Simulation summary

ScAg2NaCl6 [R-3] | DFT-HSE06 (remark: doubtful: the cell may not be fully relaxed) | calculated E_g: 4.65 eV
Ga5AgZr [P4/mmm] | DFT-HSE06 | calculated E_g: 0.00 eV
Al5ScN6 [P3m1] | r²SCANh | calculated E_g: 4.12 eV
AlIn3P2As2 [P3m1], [1-100] axis strained uniaxially by -1.5% | DFT-HSE06 | calculated E_g: 1.07 eV
PtCu4Hf [F-43m] | LAK | calculated E_g: 0.00 eV
CdMgSSe [Pmm2], under an applied pressure of 0.5 GPa | DFT-HSE06 | calculated E_g: 2.66 eV
ZnSrSi [P6_3/mmc], keeping the BaZnSi lattice | HISS | calculated E_g: 0.00 eV
NbAg2AsO6 [P-1] | HISS | calculated E_g: 4.17 eV
MgWS4 [C2/c] | DFT-HSE06 | calculated E_g: 1.27 eV
GaSiCN [P3m1], on the lattice of AlSiCN | DFT-HSE06 | calculated E_g: 4.36 eV
ZnMg3O4 [C2/m], (100) plane strained biaxially by -0.75% | DFT-r2SCAN | calculated E_g: 4.15 eV
Al4HgAs4Se [R3m], keeping the HgGa4As4Se lattice | DFT-PBEsol | calculated E_g: 1.01 eV
Li3BrICl [Cc], +0.75% biaxial strain in the (100) plane | r²SCANh | calculated E_g: 5.65 eV
MoLa6O12 [R-3], under an applied pressure of 8 GPa | M11-L | calculated E_g: 2.65 eV
Sr2SbSnBi [P2_1/m] | DFT-HSE06 (remark: doubtful: so small a gap may close between the k-points) | calculated E_g: 0.05 eV
IrBa [R-3m] | DFT (LDA) | calculated E_g: 0.00 eV